Calculated properties

Task: estimate the r2SCAN with half a core hole result for an O atom (neighbours Ga at 2.01 Å (which has 5 O), In at 2.11 Å (5 O), In at 2.17 Å (6 O); 2.05 Å from the defect) at an O vacancy (charge +2; the missing O was bonded to 3 In and 1 Ga; nearest metals In at 2.0 Å, In at 2.2 Å, Ga at 2.8 Å, In at 2.8 Å and In at 3.5 Å) in amorphous InGaZnO4 (cooled at 270 K/ps) (1 eV broadening, energy scale calibrated to ZnO's measured peak) (remark: such values missed their lab check; a learned potential made the glass; the structure isn't a minimum in HSE06; includes a lasting rearrangement of the glass).
Answer: onset of the O K-edge absorption (where the cross-section reaches 0.25 Mb) 530.88 eV, centroid of the O K-edge absorption (over 528 to 548 eV) 538.37 eV, peak energy of the O K-edge absorption (1st of 3 peaks) 532.9 eV, peak energy of the O K-edge absorption (2nd of 3 peaks) 541.2 eV and peak energy of the O K-edge absorption (3rd of 3 peaks) 544.2 eV

Q: What does r2SCAN with a full core hole give for an O atom (of a hydroxyl; neighbours Zn at 2.14 Å (which has 5 O), In at 2.18 Å (5 O), In at 2.36 Å (6 O), In at 2.50 Å (6 O); H at 0.978 Å; 0.98 Å from the defect) at interstitial H (charge +1; as a hydroxyl; nearest metals In at 2.3 Å, In at 2.5 Å, In at 2.6 Å, Zn at 2.7 Å and In at 2.8 Å) in amorphous In-Ga-Zn oxide (In:Ga:Zn = 3:2:1) (1 eV broadening, energy scale calibrated to ZnO's measured peak) (remark: such values missed their lab check; a learned potential made the glass)?
A: The onset of the O K-edge absorption (where the cross-section reaches 0.25 Mb) is 533.46 eV, the centroid of the O K-edge absorption (over 528 to 548 eV) is 539.49 eV, the peak energy of the O K-edge absorption (1st of 3 peaks) is 537.9 eV, the peak energy of the O K-edge absorption (2nd of 3 peaks) is 540.9 eV and the peak energy of the O K-edge absorption (3rd of 3 peaks) is 546.1 eV.